Computed values

compound, system, method, remark, result
In vacancy near the pseudomorphic In0.5Ga0.5As/InP(001) interface, "5.1 Å deep in In0.5Ga0.5As, measured from interface 1, 4-fold coordinated by As", HSE06, one site in one model; a metastable level; the defect moves or rebonds away from this site; this method missed its lab check; includes rebonding, "defect level above the In0.5Ga0.5As VBM for a change of charge from 0 to -1 with atoms frozen in the initial-state geometry 0.88 eV; structural relaxation energy after vertical charging, q = 0 to q = -1 0.57 eV; ΔQ = (Σ mi ΔR_i²)^½ between charge states 0 and -1 22.8 amu^½ Å"
interstitial O near the interface of Al2O3 on As-terminated In0.5Ga0.5As(001), "0.2 Å into the In0.5Ga0.5As from interface 1, the upper As-terminated (001) face of In0.5Ga0.5As against Al2O3, bonded to 1 Al + 1 As at charge +2, bonded to 1 Al + 1 As at charge 0", HSE06, one site in one model; one charge is only metastable; includes a wider rearrangement of the stack; this method missed its lab check; includes rebonding, "defect level above the In0.5Ga0.5As VBM for a change of charge from +1 to 0 with atoms frozen in the initial-state geometry 0.61 eV; structural relaxation energy after vertical charging, q = +1 to q = 0 0.83 eV; ΔQ = (Σ mi ΔR_i²)^½ between charge states +1 and 0 8.4 amu^½ Å"